DFT results

Calculations on trigonal CHg2Ti2 (space group P-3m1, #164) with PBEsol with the coupling to phonons yield a Sommerfeld coefficient of 5.81 mJ/(mol K²). Calculations on tetragonal In8La2Rh (space group P4/mmm, #123) with PBEsol with the coupling to phonons yield a Sommerfeld coefficient of 13.30 mJ/(mol K²). Calculations on cubic Mo3Re (space group Fm-3m, #225) with PBEsol with the coupling to phonons yield a Sommerfeld coefficient of 17.29 mJ/(mol K²). With PBEsol with the coupling to phonons, we obtain for tetragonal Au2Ca (space group I4/mmm, #139) a Sommerfeld coefficient of 3.41 mJ/(mol K²). With PBEsol with the coupling to phonons, we obtain for cubic BaMg2 (space group Fd-3m, #227) a Sommerfeld coefficient of 21.29 mJ/(mol K²). Calculations on orthorhombic GaGeMo (space group Fdd2, #43) with PBEsol with the coupling to phonons yield a Sommerfeld coefficient of 5.97 mJ/(mol K²). With PBEsol with the coupling to phonons, we obtain for orthorhombic AsBaH (space group Cmcm, #63) a Sommerfeld coefficient of 3.45 mJ/(mol K²). Calculations on tetragonal Be2LaSi2 (space group I4/mmm, #139) with PBEsol with the coupling to phonons yield a Sommerfeld coefficient of 8.12 mJ/(mol K²). With PBEsol with the coupling to phonons, we obtain for hexagonal CNNb2 (space group P63/mmc, #194) a Sommerfeld coefficient of 5.09 mJ/(mol K²). Calculations on SrCd2Ge2 (space group I4/mmm) with PBEsol with the coupling to phonons yield a Sommerfeld coefficient of 10.14 mJ/(mol K²). Calculations on ScRu2In (space group Fm-3m) with PBEsol with the coupling to phonons yield a Sommerfeld coefficient of 24.02 mJ/(mol K²). Calculations on orthorhombic AlTi (space group Cmcm, #63) with PBEsol with the coupling to phonons yield a Sommerfeld coefficient of 5.60 mJ/(mol K²).